r²SCAN+rVV10 with HSE06 band edges run on hexagonal InN(10-10)/cubic NdN(100) heterointerface (remark: 4f levels left out) finished: valence offset (film less substrate) = -0.788 eV, conduction offset (film less substrate) = -0.599 eV
r²SCAN+rVV10 with HSE06 band edges run on tetragonal Cu2ZnGeS4(103)/tetragonal CuGaS2(103) heterointerface, lattice match 2 finished: valence offset (film less substrate) = 0.0849 eV, conduction offset (film less substrate) = -0.437 eV
r²SCAN+rVV10 with HSE06 band edges run on hexagonal CdSe(0001)A/trigonal BaMg2P2(0001) heterointerface finished: valence offset (film less substrate) = -0.475 eV, conduction offset (film less substrate) = -0.774 eV
r²SCAN+rVV10 with HSE06 band edges run on rhombohedral CdCl2(0001)/cubic GaAs(111)A heterointerface, lattice match 2 finished: valence offset (film less substrate) = -4.26 eV, conduction offset (film less substrate) = -0.707 eV
r²SCAN+rVV10 with HSE06 band edges run on hexagonal GaN(11-20)/SiO2(101) [P4_12_12] heterointerface, lattice match 2 finished: valence offset (film less substrate) = 1.96 eV, conduction offset (film less substrate) = -2.40 eV; vs experiment: the interface of GaN with SiO2: valence band offset 2.4 eV (GaN's edge is the higher, ALD film, XPS), conduction band offset 3.6 eV (SiO2's edge is the higher, plasma oxidation of Si, XPS)
r²SCAN+rVV10 with HSE06 band edges run on cubic KZnF3(100)/tetragonal BaHfN2(001) heterointerface finished: valence offset (film less substrate) = -3.42 eV, conduction offset (film less substrate) = 0.812 eV
r²SCAN+rVV10 with HSE06 band edges run on trigonal SnS2(0001)/orthorhombic CuSbS2(001) heterointerface finished: valence offset (film less substrate) = -1.28 eV, conduction offset (film less substrate) = -0.638 eV
r²SCAN+rVV10 with HSE06 band edges run on tetragonal ZnGa2Se4(100)/SiO2(001) [P4_12_12] heterointerface finished: valence offset (film less substrate) = 3.56 eV, conduction offset (film less substrate) = -1.57 eV
r²SCAN+rVV10 with HSE06 band edges run on cubic KCl(100)/cubic ScNiBi(100) heterointerface finished: valence offset (film less substrate) = -5.91 eV, conduction offset (film less substrate) = 0.479 eV
r²SCAN+rVV10 with HSE06 band edges run on Fm-3m CaS(100) on R-3m GaGeTe(0001) finished: valence offset (film less substrate) = -1.02 eV, conduction offset (film less substrate) = 1.57 eV
r²SCAN+rVV10 with HSE06 band edges run on cubic Rb2S(110)/cubic K2Se(110) heterointerface, lattice match 2 finished: valence offset (film less substrate) = -0.132 eV, conduction offset (film less substrate) = -0.133 eV
r²SCAN+rVV10 with HSE06 band edges run on cubic Mg2Si(110)/rhombohedral RbTbSe2(10-14) heterointerface (remark: 4f levels left out) finished: valence offset (film less substrate) = 1.96 eV, conduction offset (film less substrate) = -0.0365 eV
r²SCAN+rVV10 with HSE06 band edges run on cubic GaAs(100)/cubic ZnSe(100) heterointerface, lattice match 2 finished: valence offset (film less substrate) = 0.613 eV, conduction offset (film less substrate) = -0.423 eV; vs experiment: the interface of GaAs with ZnSe: valence band offset 1 eV (GaAs's edge is the higher, approximate value), conduction band offset 0.05 eV (ZnSe's edge is the higher, (100) face, crystalline ZnSe on GaAs(100), photoemission)
r²SCAN+rVV10 with HSE06 band edges run on cubic Na2S(111)/cubic CdTe(111)A heterointerface, lattice match 3 finished: valence offset (film less substrate) = -1.51 eV, conduction offset (film less substrate) = 0.781 eV
r²SCAN+rVV10 with HSE06 band edges run on hexagonal Na3P(0001)/trigonal Ge2Sb2Te5(0001) heterointerface finished: valence offset (film less substrate) = 0.0984 eV, conduction offset (film less substrate) = 0.923 eV
r²SCAN+rVV10 with HSE06 band edges run on tetragonal MgF2(110)/orthorhombic YCuS2(100) heterointerface, lattice match 2 finished: valence offset (film less substrate) = -5.38 eV, conduction offset (film less substrate) = 1.60 eV
r²SCAN+rVV10 with HSE06 band edges run on P63mc CdS(11-20) on P3221 SiO2(01-11) finished: valence offset (film less substrate) = 2.30 eV, conduction offset (film less substrate) = -3.37 eV
r²SCAN+rVV10 with HSE06 band edges run on InSe(0001) [P6_3/mmc]/hexagonal Ca5P3O12F(11-20) heterointerface finished: valence offset (film less substrate) = 1.62 eV, conduction offset (film less substrate) = -4.80 eV
r²SCAN+rVV10 with HSE06 band edges run on cubic GaP(110)/cubic AlAs(110) heterointerface finished: valence offset (film less substrate) = 0.0306 eV, conduction offset (film less substrate) = 0.263 eV
r²SCAN+rVV10 with HSE06 band edges run on HfO2(001) [Pbca]/cubic BaS(100) heterointerface finished: valence offset (film less substrate) = -1.80 eV, conduction offset (film less substrate) = 1.14 eV
r²SCAN+rVV10 with HSE06 band edges run on P63mc GaN(10-10) on P63/mmc AgAlO2(11-20) finished: valence offset (film less substrate) = 0.419 eV, conduction offset (film less substrate) = 0.742 eV
r²SCAN+rVV10 with HSE06 band edges run on cubic AlAs(111)B/rhombohedral Al2O3(0001) heterointerface, lattice match 2 finished: valence offset (film less substrate) = 2.94 eV, conduction offset (film less substrate) = -3.28 eV
r²SCAN+rVV10 with HSE06 band edges run on Fm-3m LiBr(100) on Fddd Sc2S3(001) finished: valence offset (film less substrate) = -1.42 eV, conduction offset (film less substrate) = 2.78 eV
r²SCAN+rVV10 with HSE06 band edges run on Fd-3m ZnGa2O4(111) on Fm-3m Rb2Se(111) finished: valence offset (film less substrate) = -1.09 eV, conduction offset (film less substrate) = 0.703 eV